First-principles data

compound, system, method, charge-state transition level (−1/0) referenced to the VBM [eV], charge-state transition level (−1/0) under the CBM [eV]
velikite (Cu2HgSnS4), Cu-on-Hg antisite (Cu(Hg)), r2SCAN with HSE06 band edges, 0.04, 0.65